Calculated properties

gamma-PtBi2, (10-10) surface, thickness t = 17.3 Å by r²SCAN+SOC (remark: doubtful: it includes the strain energy of another functional's geometry) -> surface energy σ 0.68 J/m2
hcp Ru (space group P63/mmc), (10-10) surface, thickness t = 14.0 Å by DFT-PBE -> surface energy σ 3.03 J/m2
clinopyroxene MgGeO3 (space group C2/c), (001) surface, 7.7 Å film by DFT-PBE (remark: doubtful: the cells may differ in a second way, such as a distortion that only some of them made, so their differences needn't come from the stated change) -> surface energy σ 1.23 J/m2
TiNiSi2 (space group Pmn21), (100) surface, thickness t = 7.6 Å by DFT-PBEsol -> surface energy σ 1.61 J/m2
rutile GeO2, (110) surface, thickness t = 15.7 Å by MACE-MPA-0 (machine-learned potential) -> surface energy σ 0.96 J/m2
MnCo (space group P-6m2), (11-20) surface, thickness t = 3.7 Å by DFT-PBEsol (remark: doubtful) -> surface energy σ 3.68 J/m2
CdMnS2 (space group Pmn21), (100) surface, thickness t = 4.1 Å by DFT-PBEsol (remark: doubtful: it includes the strain energy of another functional's geometry) -> surface energy σ 0.48 J/m2
Cu2Zn (space group C2/m), (100) surface, thickness t = 11.8 Å by DFT (LDA) (remark: doubtful: it includes the strain energy of another functional's geometry) -> surface energy σ 1.73 J/m2
Ta4RuNi (space group I422), (100) surface, thickness t = 6.3 Å by DFT-PBE -> surface energy σ 2.65 J/m2
Heusler Co2MnGa (space group Fm-3m), (110) surface, 6.0 Å film by DFT-PBEsol -> surface energy σ 2.46 J/m2
NiHgAl4 (space group R-3m), (11-20) surface, thickness t = 6.2 Å by DFT (LDA) (remark: doubtful: it includes the strain energy of another functional's geometry) -> surface energy σ 1.53 J/m2
CoNiCu (space group P3m1), (11-20) surface, thickness t = 3.8 Å by EAM (force field) -> surface energy σ 2.04 J/m2
HfZrC2 (space group R-3m), (10-10) surface, thickness t = 3.8 Å by DFT-PBEsol -> surface energy σ 3.04 J/m2
IrPtCoAl3 (space group P4mm), (110) surface, 6.1 Å film by PET-OMat-S (machine-learned potential) -> surface energy σ 1.68 J/m2
zinc-blende InSb (space group F-43m), (110) surface, 13.9 Å film by revTPSS (remark: doubtful: it includes the strain energy of another functional's geometry) -> surface energy σ 0.38 J/m2
wolframite-type ScNbO4 (space group P2/c), (001) surface, 10.1 Å film by r²SCAN+rVV10 (remark: doubtful: it includes the strain energy of another functional's geometry) -> surface energy σ 1.61 J/m2
wurtzite MgSe (space group P63mc), (11-20) surface, thickness t = 8.4 Å by r²SCAN+D3(BJ) (remark: doubtful: it includes the strain energy of another functional's geometry) -> surface energy σ 0.61 J/m2
3C-GaP, (110) surface, thickness t = 11.7 Å by DFT-r2SCAN (remark: doubtful: it includes the strain energy of another functional's geometry) -> surface energy σ 0.90 J/m2; vs expt.: surface energy 1.9 J/m² (zinc-blende, (110) face)
GeSb2Se4 (space group R-3m), (10-11) surface, thickness t = 10.6 Å by DFT-r2SCAN (remark: doubtful: it includes the strain energy of another functional's geometry) -> surface energy σ 0.01 J/m2
Tl2CdGeTe4 (space group I-42m), (100) surface, 12.5 Å film by MACE-MPA-0 (machine-learned potential) -> surface energy σ 0.07 J/m2
SiGeO4 (space group I41md), (110) surface, 4.3 Å film by SevenNet-0 (machine-learned potential) -> surface energy σ 0.75 J/m2
tetrataenite (NiFe), (110) surface, thickness t = 10.5 Å by MACE-MPA-0 (machine-learned potential) -> surface energy σ 2.58 J/m2
HfTiSe4 (space group I41/amd), (110) surface, thickness t = 6.2 Å by PET-MAD-S 1.6 (machine-learned potential) -> surface energy σ 0.29 J/m2
Ta2NbAl9 (space group C2/m), (100) surface, thickness t = 13.6 Å by DFT (LDA) -> surface energy σ 1.91 J/m2